Calculations on a slab model of the orthorhombic Pca21 Hf0.5Zr0.5O2 (010) surface (free-standing, 6 cation layers) (polar axis c, Hf and Zr in alternate planes, 2×1 cell, bare, doped with 2 La for Hf and 1 O vacancy per 53 Å² cell, dopants in the second cation layer) with r2SCAN on r2SCAN+rVV10 geometries (remark: the same calculation in r2SCAN+rVV10 missed its lab check; includes a move of the O vacancy to the surface; the doped film is only metastable with the dopants in the middle) yield a La segregation energy with respect to the middle of the slab (negative values favour segregation) of -0.049 eV per La.